{"formula": "bare Ru(0001)", "case": "reaction [C4H9S]* + TiBr4 → Br* + [C4H9S]TiBr3 at a full inhibitor layer of butanethiol (bound by BuSH → C4H9S* + ½ H2; 5.7 per nm²), 1.57 nm² cell", "xc": "rev-vdW-DF2//r2SCAN+rVV10", "remark": "not checked against measurements; from a constrained structure, not a true saddle; the top may be a constrained point on the way into the layer", "transition-state energy relative to the separated reactants [eV]": 2.64}
{"formula": "TiN(111), with a full layer of O in the places of the next N, and H on one O in three", "case": "reaction Mo(PhEt)2 → Mo(PhEt)* + PhEt (Mo(PhEt)2 = bis(ethylbenzene)molybdenum), 1.62 nm² cell", "xc": "r2SCAN+rVV10", "remark": "this method missed its lab check on barriers; from a constrained structure, not a true saddle; its electronic state is in doubt", "activation energy from the adsorbed state [eV]": 3.04, "transition-state energy relative to the separated reactants [eV]": 1.69}
{"formula": "HfO2(-111) (monoclinic, hydroxylated, terminal OH 2.3/nm², bridging OH 2.3/nm²)", "case": "MoCl5 adsorbed on a full inhibitor layer of aniline (bound by aniline + OH* → C6H6N* + H2O; 4.6 per nm²), 1.31 nm² of surface per supercell", "xc": "r2SCAN+rVV10", "shortest distance from the molecule's Cl to an inhibitor's H [Å]": 2.71, "precursor Mo height relative to the top of the undisturbed layer (highest heavy atom) [Å]": 3.3, "net charge of the adsorbed molecule by Bader charge analysis [e]": -0.37}
{"formula": "a-SiO2 with a surface OH coverage of 4.1 per nm²", "case": "(cyclopentadienyl)tris(dimethylamido)zirconium adsorbed on a full inhibitor layer of (dimethylamino)trimethylsilane (bound by SiMe3(NMe2) + H* → SiC3H9* + C2H7N; 2.8 per nm²), less one molecule per cell,, 1.45 nm² of surface per supercell", "xc": "transition-state theory on ωB97M-V//r2SCAN+rVV10", "remark": "not checked against measurements; one patch of a glass that a learned potential made; the slab has a lower form; with estimated vibrations", "Arrhenius E_des for intact molecular desorption at 250 °C [eV]": 0.72, "decadic logarithm of the molecular desorption rate constant in s⁻¹ at 150 °C": 10.4, "decadic logarithm of the molecular desorption rate constant in s⁻¹ at 250 °C": 12.1}
{"formula": "amorphous Si3N4 surface with 4.3 NH2 nm⁻² and 4.3 NH nm⁻²", "case": "reaction N-H* + Y(MeCp)3 → N-Y(MeCp)2* + MeCpH (Y(MeCp)3 = tris(methylcyclopentadienyl)yttrium), at a gas pressure of 10 Pa, in a 1.16 nm² simulation cell", "xc": "transition-state theory on HSE06-D3(BJ)//r2SCAN+rVV10", "remark": "not checked against measurements; its edge-sharing tetrahedra may be unusually reactive; one patch of a glass that a learned potential made; the reference surface relaxed to a lower form; the slab has a lower form", "E_A (Arrhenius) for volatile product desorption at 250 °C [eV]": 0.70, "log10 k_des (k_des in s⁻¹) for the gaseous product at 250 °C": 10.4}
{"formula": "clean Mo(110)", "case": "bis(acetylacetonato)dicarbonylruthenium adsorbed, 1.54 nm² of surface per supercell", "xc": "rev-vdW-DF2//r2SCAN+rVV10", "remark": "this method missed its lab check on desorption; the adsorbed molecule has a nearly broken bond", "energy of molecular adsorption, with negative values meaning bound [eV]": -4.89}
{"formula": "clean W(110)", "case": "reaction W-[C4H11Si]* + MoCl5 → W-MoCl4* + [C4H11Si]Cl at a full inhibitor layer of butylsilane (bound by SiH3(nBu) → SiC4H11* + ½ H2; 4.7 per nm²), at a gas pressure of 10 Pa, in a 1.48 nm² simulation cell", "xc": "transition-state theory on optB88-vdW//r2SCAN+rVV10", "remark": "not checked against measurements; from a constrained structure, not a true saddle; the adsorbed precursor is ionized, so this holds only at about one per cell; the top is only an upper limit; the top may be a constrained point on the way into the layer; with estimated vibrations", "Arrhenius activation energy at 400 °C, relative to the adsorbed state [eV]": 1.23, "log10[k(400 °C)/s⁻¹] for the adsorbed precursor state reacting": 2.6}
{"formula": "clean Cu(111)", "case": "reaction [C4H9S]* + SiH3(NSi2H6) → NSi2H6* + [C4H9S]SiH3 at a full inhibitor layer of butanethiol (bound by BuSH → C4H9S* + ½ H2; 6.1 per nm²), 1.48 nm² of surface per supercell", "xc": "r2SCAN+rVV10", "remark": "not checked against measurements; a surface atom is drawn up, over an unknown barrier; from a constrained structure, not a true saddle", "transition-state energy relative to the separated reactants [eV]": 4.65, "activation energy from the adsorbed state [eV]": 4.93}
{"formula": "θ-TaN(0001) terminated by a full layer of NH at the next N sites", "case": "reaction Mo(CO)6 → Mo(CO)5* + CO, 0.89 nm² of surface per supercell", "xc": "r2SCAN+rVV10", "remark": "this method missed its lab check on barriers; a structure isn't fully relaxed", "activation energy from the adsorbed state [eV]": 1.38, "transition-state energy relative to the separated reactants [eV]": 0.91}
{"formula": "wurtzite-type CoO(0001) surface with a bridging OH coverage of 5.7 nm⁻² (model of the native oxide of Co)", "case": "reaction RuCpEt(CO)2 → C9H9O2Ru* + H* (by C-H scission; RuCpEt(CO)2 = dicarbonyl(cyclopentadienyl)(ethyl)ruthenium), at a gas pressure of 10 Pa, in a 1.40 nm² simulation cell", "xc": "transition-state theory on rev-vdW-DF2//r2SCAN+rVV10", "remark": "this method missed its lab check on sticking probabilities; a lower path may exist; this method nearly closes the oxide's gap; with estimated vibrations", "log10[k(250 °C)/s⁻¹] for the adsorbed precursor state reacting": 1.4}
{"formula": "hydroxylated (0001) surface of hexagonal La2O3 with 10.0 OH groups per nm²", "case": "reaction C6H6N* + H* → aniline at a full inhibitor layer of aniline (bound by aniline + OH* → C6H6N* + H2O; 3.3 per nm²), 1.20 nm² of surface per supercell", "xc": "transition-state theory on rev-vdW-DF2//r2SCAN+rVV10", "remark": "r2SCAN+rVV10 missed its lab check on layers' densities and losses; other bonds change too; the loss may only thin the layer; the slab has a lower form; the surface has many forms, and lower ones may exist", "log10(net TOF / s⁻¹) at 150 °C, without competing reactions": 4.7, "log10(net TOF / s⁻¹) at 250 °C, without competing reactions": 7.1, "log10(net TOF / s⁻¹) at 350 °C, without competing reactions": 8.4, "log10(net TOF / s⁻¹) at 450 °C, without competing reactions": 9.1}
{"formula": "a-Al2O3 with a surface OH coverage of 7.2 per nm²", "case": "MoCl5 adsorbed on a full inhibitor layer of benzoic acid (bound by PhCOOH + OH* → C7H5O2* + H2O; 4.5 per nm²), less one molecule per cell,, 1.11 nm² of surface per supercell", "xc": "transition-state theory on optB88-vdW//r2SCAN+rVV10", "remark": "not checked against measurements; one patch of a glass that a learned potential made; the slab has a lower form; with estimated vibrations", "Arrhenius E_des for intact molecular desorption at 400 °C [eV]": 0.82, "decadic logarithm of the molecular desorption rate constant in s⁻¹ at 250 °C": 8.6, "decadic logarithm of the molecular desorption rate constant in s⁻¹ at 400 °C": 10.4, "decadic logarithm of the molecular desorption rate constant in s⁻¹ at 550 °C": 11.5}